* YAP (yttrium monoaluminate), mercury at the aluminum position, on 1 of 8 sublattice sites: HSE06 substitution energy E_sub 10.97 eV
* Zn2SnGeO6 (space group R3): HSE06 electron effective mass 0.24 mₑ
* rock-salt lead monotelluride, tungsten at the lead position, on 1 of 16 sublattice sites: PBEsol substitution energy E_sub 4.13 eV
* Ti3MnPd4(110) surface (space group P4/mmm), 10.9 Å thick film: PET-OMat-S (machine-learned potential) surface energy γ 1.67 J m-2
* Ti3IrO (space group I4/mcm), neutral titanium vacancy (14-fold site), 30-atom simulation cell: PBEsol density of electronic states g(E) within roughly 0.4 eV on either side of the Fermi level 0.760 states/eV per atom
* ZrSeHI (space group R3m): PET-MAD-S 1.6+D3(BJ) (machine-learned potential) volume per atom 20.9 Å3/atom
* Ti2Nb5Mo (space group I4/mmm), tantalum at the niobium position (14-fold site), on 1 of 20 sublattice sites: PBEsol substitution energy E_sub 0.00 eV
* MgTiIrGa(110) surface (space group F-43m), 10.9 Å thick film: r2SCAN+D3(BJ)+SOC electron work function 4.02 eV